We ran r2SCAN on the V-W-Mo-Mn compound VWMoMn (P4₂/mmc) and found that its V/N is 14 Å³ per atom.

When cadmium zinc sulfide (CdZn₅S₆) (R3) is calculated with Stillinger-Weber (force field), the V/N is 21 Å³ per atom.

When the Sc-Ag-Zn-Al compound ScAgZnAl (F-43m) is calculated with mBEEF, the V/N is 17 Å³ per atom.

When Y3Cu3AlIn2 (Ama2) is calculated with PBEsol, the V/N is 20 Å³ per atom.